* Al₅Ag₅SrBa (Amm2): DFT (r2SCAN) colour CIELAB (L*) 81, colour CIELAB (a*) -1, colour CIELAB (b*) 1, colour CIELAB (C*) 1
* Zn₉Cu₃Sc (C2/m): DFT (r2SCAN) colour CIELAB (L*) 80, colour CIELAB (a*) 6, colour CIELAB (b*) 3, colour CIELAB (C*) 6